Simulation summary

| formula | case | method | result |
|---|---|---|---|
| gaseous Co(CO)2(NO)(NCMe)⁺ | doublet, cation of: (acetonitrile)dicarbonyl(nitrosyl)cobalt | ωB97X-D3(BJ) | Hirshfeld spin population on the nitrosyl ligand -0.82; Hirshfeld spin population on the acetonitrile ligand 0.04 |
| gaseous Co(CO)(NO)(PH3)⁺ | doublet, cation of: carbonyl(nitrosyl)(phosphine)cobalt | ωB97X-D3(BJ) | Hirshfeld spin population on the nitrosyl ligand -0.81; Hirshfeld spin population summed over the atoms of the phosphine ligand 0.03 |